{"formula": "Sn2ZnO3", "sg": "C2/m", "xc": "r2SCAN meta-GGA", "formation energy [eV/atom]": -1.37}
{"formula": "Zn2TeSe", "sg": "Cm, monoclinic", "xc": "PET-OMAD-S (machine-learned potential)", "formation energy [eV/atom]": -0.52}